First-principles data

Calculations on Co5Al6 in Immm with HSE12s yield a theoretical bandgap energy of 0.00 eV.
Calculations on wurtzite-derived Mg2SbN3 with evGW@r2SCAN yield a theoretical bandgap energy of 3.19 eV.
With optB88-vdW, we obtain for Pt6Cu2Zn in Fmmm a theoretical bandgap energy of 0.00 eV.
Calculations on Sc2TaFe in No. 44 with HSE06 hybrid DFT yield a theoretical bandgap energy of 0.00 eV.
With HSEsol, we obtain for Ru2Cu3 in No. 166 a theoretical bandgap energy of 0.00 eV.
Calculations on FePdAl2 in No. 123 with HSE12s yield a theoretical bandgap energy of 0.00 eV.
With DFT (PBEsol), we obtain for ordered Mg0.5Cd0.5S in No. 115 (at the lattice parameters of MgCdSe2) a theoretical bandgap energy of 1.60 eV.
With r2SCAN meta-GGA, we obtain for ZnAc2O4 in No. 139 (+1% equibiaxial strain in (001)) a theoretical bandgap energy of 1.44 eV.